Computed values

formula, symmetry, functional, volume [Å³ per atom]
Na2Ag2GeO4, "Pban, no. 50", r2SCAN meta-GGA, 17.2
TlHgF3, "Pnma, no. 62", r²SCAN+rVV10, 17.5